Simulation summary

Q: What does r2SCAN give for a dilute Ga impurity in Zr2Fe3Si [P6_3/mmc] (remark: it replaces Si; with a chemical potential of -1.6 eV for the replaced atom)?
A: The dissolution energy from the elemental solute is -0.80 eV.

Q: What does r2SCAN give for dilute boron-site oxygen (OB) in orthorhombic Cr2B (remark: with a chemical potential of -0.85 eV for the replaced atom)?
A: The dissolution energy from the elemental solute is -0.14 eV.

Task: estimate the r2SCAN result for a dilute W impurity in B2 CoGa (remark: it replaces Ga; with a chemical potential of -0.38 eV for the replaced atom).
Answer: dissolution energy from the elemental solute 0.22 eV

Q: What does r2SCAN give for a dilute P impurity in Mn3Pd5 [Cmmm] (remark: it replaces Mn; with a chemical potential of -0.88 eV for the replaced atom)?
A: The dissolution energy from the elemental solute is -0.89 eV.

Task: estimate the r2SCAN+rVV10 result for a dilute W impurity in HfTe5 [Cmcm] (remark: it replaces Hf; with a chemical potential of -3.02 eV for the replaced atom).
Answer: dissolution energy from the elemental solute 0.90 eV

Q: What does r2SCAN give for a dilute Ag impurity in LaFe9Si4 [I4/mcm] (remark: it replaces Fe; with a chemical potential of -0.16 eV for the replaced atom)?
A: The dissolution energy from the elemental solute is 1.01 eV.

Q: What does r2SCAN give for a dilute Ru impurity in L21 Co2FeAl (remark: it replaces Co; with a chemical potential of -0.45 eV for the replaced atom)?
A: The dissolution energy from the elemental solute is -0.28 eV.

Task: estimate the r2SCAN result for a dilute Ti impurity in Nb (remark: it replaces Nb).
Answer: dissolution energy from the elemental solute 0.11 eV, enthalpy of solution at saturation 0.11 eV, solute misfit volume -0.9 Å³ per solute atom and binding energy Eb of the most strongly bound adjacent solute–vacancy pair 0.17 eV

Task: estimate the r2SCAN result for a dilute As solute in Ti6Ni16Si7 [Fm-3m] (remark: it replaces Si; with a chemical potential of -1.51 eV for the replaced atom).
Answer: dissolution energy from the elemental solute -0.66 eV

Q: What does r2SCAN give for a dilute Mn impurity in BaAg2Sn2 [I4/mmm] (remark: it replaces Ag; with a chemical potential of -0.04 eV for the replaced atom)?
A: The dissolution energy from the elemental solute is 0.12 eV.

Task: estimate the r2SCAN result for a dilute Cu impurity in Zr3Te [I-4] (remark: it replaces Te; with a chemical potential of -2.31 eV for the replaced atom).
Answer: dissolution energy from the elemental solute -0.29 eV

Q: What does r2SCAN give for a dilute As solute in beta1-Cu3Al [Fm-3m] (remark: it replaces Al; with a chemical potential of -0.61 eV for the replaced atom)?
A: The dissolution energy from the elemental solute is 0.65 eV.

Task: estimate the r2SCAN result for a dilute Bi solute in YMgAg [P-62m] (remark: it replaces Ag; with a chemical potential of -0.63 eV for the replaced atom).
Answer: dissolution energy from the elemental solute -2.09 eV

Task: estimate the r2SCAN result for a dilute Al impurity in FeNi8 [I4/mmm] (remark: it replaces Fe; with a chemical potential of -0.54 eV for the replaced atom).
Answer: dissolution energy from the elemental solute -1.44 eV

Task: estimate the r2SCAN result for a dilute Ga impurity in Sc2Co21B6 [Fm-3m] (remark: it replaces Sc; with a chemical potential of -1.66 eV for the replaced atom).
Answer: dissolution energy from the elemental solute -0.50 eV

Q: What does r2SCAN give for a dilute Pt impurity in epsilon-Fe2N (remark: it replaces Fe; with a chemical potential of -0.04 eV for the replaced atom)?
A: The dissolution energy from the elemental solute is 1.28 eV.

Q: What does r2SCAN give for a dilute Te impurity in Mn11Pd21 [P4/mmm] (remark: it replaces Pd; with a chemical potential of -0.24 eV for the replaced atom)?
A: The dissolution energy from the elemental solute is -1.00 eV.

Q: What does r2SCAN give for a dilute B solute on Si's site in ZrCuSiAs [P4/nmm] (remark: with a chemical potential of 0.0 eV for the replaced atom)?
A: The dissolution energy from the elemental solute is 1.71 eV.

Task: estimate the r2SCAN result for a dilute In solute in Ag [Fm-3m] (remark: it replaces Ag).
Answer: dissolution energy from the elemental solute -0.24 eV, enthalpy of solution at saturation 0.01 eV, solute misfit volume 4.2 Å³ per solute atom and binding energy Eb of the most strongly bound adjacent solute–vacancy pair 0.09 eV